When AsCCr$_{2}$ in R$\bar{3}$m is calculated with r²SCAN, the 3d-projected electron count per Cr site in the occupied bands is 5.0, the Cr 3d-band center vs. E$_{F}$ (occupied states) is -2.63 eV, the 2p-projected electron count per C site in the occupied bands is 3.4, the C 2p-band center vs. E$_{F}$ (occupied states) is -4.23 eV, the 4s-projected electron count per As site in the occupied bands is 1.6 and the As 4s-band center vs. E$_{F}$ (occupied states) is -11.46 eV.

We ran r²SCAN+rVV10 shifted to the HSE06 gap on BeAsBr in Cmcm and found that its static index of refraction (electronic only) is 2.32, its ε$_{∞}$ is 5.38, its refractive index at a wavelength of 589 nm is 2.43, its long-wavelength birefringence is 0.326, its birefringence at 589 nm is 0.379 and its energy at which direct absorption first reaches 1 per micrometre is 3.75 eV.